{"formula": "ST12 Ge", "xc": "DFT (PBE)", "polycrystalline shear wave velocity [km s⁻¹]": 2.759, "θ_D from the mean sound velocity [K]": 324.8, "expt.": "Ge (Fd-3m): transverse speed of sound = 3.1 km/s (293 K); Ge (phase not stated): Debye temperature = 374 K (low temperature limit)"}
{"formula": "L12 Pt3Mn", "xc": "DFT (PBE)", "polycrystalline shear wave velocity [km s⁻¹]": 2.289, "θ_D from the mean sound velocity [K]": 308.3}